crystal	symmetry	functional	result
Co$_2$SrRaO$_6$	No. 38	HSE06 hybrid DFT	maximum absolute local magnetic moment on Co (atomic-sphere integration) 0.98 μB
Bi$_2$GeO$_5$	No. 15	r2SCAN meta-GGA	6s orbital population per Bi atom (occupied states) 1.8; normalized first moment of the occupied Bi 6s projected density of states about the VBM -8.04 eV; 6p orbital population per Bi atom (occupied states) 1.3; normalized first moment of the occupied Bi 6p projected density of states about the VBM -3.76 eV; 4s orbital population per Ge atom (occupied states) 0.5; normalized first moment of the occupied Ge 4s projected density of states about the VBM -7.17 eV